Computed values

| formula | system | theory | remark | result |
|---|---|---|---|---|
| interstitial O atom in the vicinity of the a-Al2O3/a-In3GaZn2O8 interface | 2.9 Å from interface 2 inside amorphous Al2O3, coordinated by 2 Al + 1 In in the +2 charge state and by 2 Al + 1 Zn in the -2 state | HSE | one site in one model; a metastable level; the defect moves or rebonds away from this site; its depth differs with its charge; this method missed its lab check | transition level above valence band of amorphous In3GaZn2O8 (0/-1) 2.05 eV; transition level below conduction band of amorphous In3GaZn2O8 (0/-1) 0.21 eV; transition level above valence band of amorphous Al2O3 (0/-1) 2.52 eV; transition level below conduction band of amorphous Al2O3 (0/-1) 2.91 eV |
| Fe on In's site near the interface of amorphous HfO2 on amorphous In3GaZn2O8 | 0.7 Å into the amorphous In3GaZn2O8 from interface 2, at a site bonded to 6 O | HSE | one site in one model; the glass itself may hold the carrier; includes a wider rearrangement of the stack; not converged with the cell's size | transition level above valence band of amorphous In3GaZn2O8 (+2/+1) 0.17 eV; transition level below conduction band of amorphous In3GaZn2O8 (+2/+1) 2.10 eV; transition level above valence band of amorphous HfO2 (+2/+1) 0.16 eV; transition level below conduction band of amorphous HfO2 (+2/+1) 5.40 eV |